According to r2SCAN, B on C's site next to S on C's site in 4H-SiC (space group P63mc) (in its lowest form at each charge) (remark: not checked against measurements) has a relaxation volume (charge 0) of 15.2 Å³, a slope of the formation energy with tensile biaxial strain in the (001) plane (charge 0) of -408 meV/%, a slope of the formation energy with tensile strain under uniaxial stress along [100] (charge 0, minimum over orientations) of -167 meV/% and a slope of the formation energy with tensile strain under uniaxial stress along [100] (charge 0, maximum over orientations) of -154 meV/%.